{"compound": "AlN", "system": "Be_Al–B_Al, q = -1", "method": "r2SCAN", "remark": "such values missed their lab check, which had only other elements", "initial-state Al 2p binding-energy shift from the perfect crystal (one atom 2.5 Å from the defect's centre) [eV]": -0.53, "initial-state Al 2p binding-energy shift from the perfect crystal (mean over 3 atoms 2.6 Å from the defect's centre) [eV]": -0.49, "initial-state Al 2p binding-energy shift from the perfect crystal (one atom 3.3 Å from the defect's centre) [eV]": -0.36, "initial-state Al 2p binding-energy shift from the perfect crystal (mean over 2 atoms 3.4 Å from the defect's centre) [eV]": -0.56, "initial-state Al 2p binding-energy shift from the perfect crystal (one atom 4.0 Å from the defect's centre) [eV]": -0.32}
{"compound": "rhombohedral perovskite AlLaO₃", "system": "Sr_La–F_O, q = 0", "method": "r2SCAN", "remark": "such values missed their lab check, which had only other elements", "initial-state Al 2p binding-energy shift from the perfect crystal (mean over 2 atoms 2.5 Å from the defect's centre) [eV]": 0.26}